DFT results

According to HSE06, a substitutional Ge impurity at the Al site (Ge_Al) in orthorhombic ordered In0.5Al0.5P0.5As0.5 (I212121) (1 out of 8) (remark: doubtful: it includes the strain energy of another functional's geometry) has a substitution energy of 2.27 eV.

According to LDA, a substitutional Ga impurity at the Sn site (Ga_Sn) (site 1 of 5) in triclinic Sn5Ge2Si5 (P1) (1 out of 10) (remark: doubtful: it includes the strain energy of another functional's geometry) has a substitution energy of -0.18 eV.

At the PBEsol level, Pt substituting for Ir (site 1 of 2) in Zr2MnIr2CuAl2 (P-4m2) (1 in 8) shows a substitution energy of -0.12 eV.

At the MS-B86bl level, a substitutional S impurity at the P site (S_P) in rhombohedral Li2SrAg2P2 (R-3m) (1 out of 8) (remark: doubtful: it includes the strain energy of another functional's geometry) shows a substitution energy of -0.28 eV.

According to PBEsol, a substitutional Mn impurity at the Ru site (Mn_Ru) (5-fold site) in orthorhombic LaRu2Sb2 (Cmme) (1 out of 12) has a substitution energy of 0.67 eV.

At the PBEsol level, Pb substituting for Sn (next to 3 Ge and 1 Si) in Sn2Ge7Si7 (Pm) (1 in 4) shows a substitution energy of 0.72 eV.

At the r2SCAN+SOC level, La substituting for Mo in β-MoGe2 (I4/mmm) (1 in 9) shows a substitution energy of 2.41 eV.

At the PBEsol level, Al substituting for Zn (next to 1 Ge and 4 Zn) in Sr2Zn5Ge3 (Cmm2) (1 in 15) (remark: doubtful) shows a substitution energy of 0.01 eV.

According to PBEsol, a substitutional Ge impurity at the Sb site (Ge_Sb) in cubic La3Sb (Pm-3m) (1 out of 8) has a substitution energy of 0.98 eV.

At the PET-OMat-S+D3(BJ) (machine-learned potential) level, a substitutional Al impurity at the Mg site (Al_Mg) in triclinic MgGa2Se2Te2 (P1) (1 out of 5) shows a substitution energy of 0.96 eV.

According to HSE06, a substitutional Te impurity at the Ca site (Te_Ca) in pyrochlore Ca2Nb2O7 (1 out of 8) has a substitution energy of 7.26 eV.

According to PET-OMat-S (machine-learned potential), a substitutional P impurity at the Si site (P_Si) in rhombohedral Sc2SiTe (R-3m) (1 out of 7) has a substitution energy of -1.99 eV.

At the PET-OMat-S (machine-learned potential) level, a substitutional Br impurity at the Pb site (Br_Pb) (site 2 of 2) in orthorhombic Pb3O4 (Pbam) (1 out of 12) shows a substitution energy of 3.15 eV.

According to PBEsol, a substitutional W impurity at the Zr site (W_Zr) (site 1 of 2) in rhombohedral ZrCo3B2 (R-3m) (1 out of 6) has a substitution energy of 1.23 eV.

According to HSE06, a substitutional Zn impurity at the Cd site (Zn_Cd) in tetragonal ordered Mg0.25Cd0.25Hg0.5Se (I-42m) (1 out of 4) has a substitution energy of -0.13 eV.

According to r2SCAN, Si substituting for Ga in ZrAuGa (Pnma) (1 in 8) has a substitution energy of -0.12 eV.